DFT results

[HSE06] Hf2IrRhAs2 (P-4m2, No. 115) (remark: doubtful: it includes the strain energy of another functional's geometry): alloy formation enthalpy from the F-43m parent compounds HfRhAs and HfIrAs = -0.995 meV atom⁻¹